First-principles data

- gaseous Al(iPr)2, name: diisopropylaluminium: binary-encounter-Bethe (BEB) theory on Hartree-Fock orbitals with an ωB97M-V threshold (remark: not checked against measurements) kiz (Maxwellian, Te = 2 eV) 1.3e-15 m³/s, kiz (Maxwellian, Te = 3 eV) 6.6e-15 m³/s, kiz (Maxwellian, Te = 5 eV) 3.3e-14 m³/s, kiz (Maxwellian, Te = 10 eV) 1.5e-13 m³/s
- gaseous AuI, name: gold monoiodide: binary-encounter-Bethe (BEB) theory on Hartree-Fock orbitals with an ωB97M-V threshold (remark: not checked against measurements; its ionization threshold is unsure; Hartree-Fock's electronic state may differ from DFT's) kiz (Maxwellian, Te = 2 eV) 8e-16 m³/s, kiz (Maxwellian, Te = 3 eV) 5e-15 m³/s, kiz (Maxwellian, Te = 5 eV) 2.5e-14 m³/s, kiz (Maxwellian, Te = 10 eV) 1e-13 m³/s
- gaseous GaOI, name: iodooxogallium: binary-encounter-Bethe (BEB) theory on Hartree-Fock orbitals with an ωB97M-V threshold (remark: not checked against measurements) kiz (Maxwellian, Te = 2 eV) 3.1e-16 m³/s, kiz (Maxwellian, Te = 3 eV) 2.5e-15 m³/s, kiz (Maxwellian, Te = 5 eV) 1.5e-14 m³/s, kiz (Maxwellian, Te = 10 eV) 7e-14 m³/s
- gaseous SiCl3(NCO), name: trichloro(isocyanato)silane: binary-encounter-Bethe (BEB) theory on Hartree-Fock orbitals with an ωB97M-V threshold (remark: not checked against measurements) kiz (Maxwellian, Te = 2 eV) 1.3e-16 m³/s, kiz (Maxwellian, Te = 3 eV) 1.6e-15 m³/s, kiz (Maxwellian, Te = 5 eV) 1.4e-14 m³/s, kiz (Maxwellian, Te = 10 eV) 8.5e-14 m³/s
- gaseous PdH, name: palladium monohydride: binary-encounter-Bethe (BEB) theory on Hartree-Fock orbitals with an ωB97M-V threshold (remark: not checked against measurements; Hartree-Fock's electronic state may differ from DFT's) kiz (Maxwellian, Te = 2 eV) 2.8e-16 m³/s, kiz (Maxwellian, Te = 3 eV) 1.9e-15 m³/s, kiz (Maxwellian, Te = 5 eV) 1.1e-14 m³/s, kiz (Maxwellian, Te = 10 eV) 5e-14 m³/s
- gaseous Rh(hfac)(CO), name: carbonyl(hexafluoroacetylacetonato)rhodium: binary-encounter-Bethe (BEB) theory on Hartree-Fock orbitals with an ωB97M-V threshold (remark: not checked against measurements; Hartree-Fock's electronic state may differ from DFT's) kiz (Maxwellian, Te = 2 eV) 4.8e-16 m³/s, kiz (Maxwellian, Te = 3 eV) 3.3e-15 m³/s, kiz (Maxwellian, Te = 5 eV) 2e-14 m³/s, kiz (Maxwellian, Te = 10 eV) 1.2e-13 m³/s
- gaseous MoO2(NH2), name: amidodioxomolybdenum: binary-encounter-Bethe (BEB) theory on Hartree-Fock orbitals with an ωB97M-V threshold (remark: not checked against measurements; Hartree-Fock's electronic state may differ from DFT's) kiz (Maxwellian, Te = 2 eV) 1.6e-16 m³/s, kiz (Maxwellian, Te = 3 eV) 1.3e-15 m³/s, kiz (Maxwellian, Te = 5 eV) 9.3e-15 m³/s, kiz (Maxwellian, Te = 10 eV) 5.3e-14 m³/s
- gaseous Al(NEtMe)2, name: bis(ethylmethylamido)aluminium: binary-encounter-Bethe (BEB) theory on Hartree-Fock orbitals with an ωB97M-V threshold (remark: not checked against measurements) kiz (Maxwellian, Te = 2 eV) 1.1e-15 m³/s, kiz (Maxwellian, Te = 3 eV) 6.3e-15 m³/s, kiz (Maxwellian, Te = 5 eV) 3.4e-14 m³/s, kiz (Maxwellian, Te = 10 eV) 1.7e-13 m³/s
- gaseous AgCl(CO), name: carbonylchlorosilver: binary-encounter-Bethe (BEB) theory on Hartree-Fock orbitals with an ωB97M-V threshold (remark: not checked against measurements; Hartree-Fock's electronic state may differ from DFT's) kiz (Maxwellian, Te = 2 eV) 3.5e-16 m³/s, kiz (Maxwellian, Te = 3 eV) 2.6e-15 m³/s, kiz (Maxwellian, Te = 5 eV) 1.5e-14 m³/s, kiz (Maxwellian, Te = 10 eV) 7.5e-14 m³/s
- gaseous TeMe2, name: dimethyltellurium: binary-encounter-Bethe (BEB) theory on Hartree-Fock orbitals with an ωB97M-V threshold (remark: not checked against measurements) kiz (Maxwellian, Te = 2 eV) 9.6e-16 m³/s, kiz (Maxwellian, Te = 3 eV) 5.2e-15 m³/s, kiz (Maxwellian, Te = 5 eV) 2.5e-14 m³/s, kiz (Maxwellian, Te = 10 eV) 1e-13 m³/s
- gaseous As(NH2), name: amidoarsenic: binary-encounter-Bethe (BEB) theory on Hartree-Fock orbitals with an ωB97M-V threshold (remark: not checked against measurements; a ground state's spin is unsure) kiz (Maxwellian, Te = 2 eV) 5.1e-16 m³/s, kiz (Maxwellian, Te = 3 eV) 2.9e-15 m³/s, kiz (Maxwellian, Te = 5 eV) 1.4e-14 m³/s, kiz (Maxwellian, Te = 10 eV) 5.8e-14 m³/s
- gaseous RhCp(cod), name: (1,5-cyclooctadiene)(cyclopentadienyl)rhodium: binary-encounter-Bethe (BEB) theory on Hartree-Fock orbitals with an ωB97M-V threshold (remark: not checked against measurements; Hartree-Fock's electronic state may differ from DFT's) kiz (Maxwellian, Te = 2 eV) 1.5e-15 m³/s, kiz (Maxwellian, Te = 3 eV) 9.4e-15 m³/s, kiz (Maxwellian, Te = 5 eV) 5.2e-14 m³/s, kiz (Maxwellian, Te = 10 eV) 2.5e-13 m³/s
- gaseous RuI2(CO)2, name: dicarbonyldiiodoruthenium: binary-encounter-Bethe (BEB) theory on Hartree-Fock orbitals with an ωB97M-V threshold (remark: not checked against measurements; Hartree-Fock's electronic state may differ from DFT's) kiz (Maxwellian, Te = 2 eV) 1.1e-15 m³/s, kiz (Maxwellian, Te = 3 eV) 7.1e-15 m³/s, kiz (Maxwellian, Te = 5 eV) 3.7e-14 m³/s, kiz (Maxwellian, Te = 10 eV) 1.6e-13 m³/s
- gaseous TiEtCl3, name: trichloro(ethyl)titanium: binary-encounter-Bethe (BEB) theory on Hartree-Fock orbitals with an ωB97M-V threshold (remark: not checked against measurements; Hartree-Fock's electronic state may differ from DFT's) kiz (Maxwellian, Te = 2 eV) 2.3e-16 m³/s, kiz (Maxwellian, Te = 3 eV) 2.4e-15 m³/s, kiz (Maxwellian, Te = 5 eV) 1.9e-14 m³/s, kiz (Maxwellian, Te = 10 eV) 1.1e-13 m³/s
- gaseous SrH2, name: strontium dihydride: binary-encounter-Bethe (BEB) theory on Hartree-Fock orbitals with an ωB97M-V threshold (remark: not checked against measurements) kiz (Maxwellian, Te = 2 eV) 1.3e-15 m³/s, kiz (Maxwellian, Te = 3 eV) 6.5e-15 m³/s, kiz (Maxwellian, Te = 5 eV) 2.6e-14 m³/s, kiz (Maxwellian, Te = 10 eV) 8.4e-14 m³/s
- gaseous GeCl2(OtBu), name: (tert-butoxo)dichlorogermanium: binary-encounter-Bethe (BEB) theory on Hartree-Fock orbitals with an ωB97M-V threshold (remark: not checked against measurements) kiz (Maxwellian, Te = 2 eV) 3.1e-16 m³/s, kiz (Maxwellian, Te = 3 eV) 2.9e-15 m³/s, kiz (Maxwellian, Te = 5 eV) 2.2e-14 m³/s, kiz (Maxwellian, Te = 10 eV) 1.3e-13 m³/s